Computed values

At the DD-RSH-CAM level, barium at the aluminum position (BaAl) in cubic InAl3As4 (P-43m, cubic) (ordered phase of the alloy) shows a d_min(Ba–As), q = +2 of 3.08 angstrom, a displacement of Ba from the lattice site in charge state +2 of 0.95 angstrom, a d_min(Ba–As), q = +1 of 2.97 angstrom, a displacement of Ba from the lattice site in charge state +1 of 0.94 angstrom, a d_min(Ba–As), q = 0 of 2.97 angstrom and a displacement of Ba from the lattice site in charge state 0 of 0.83 angstrom.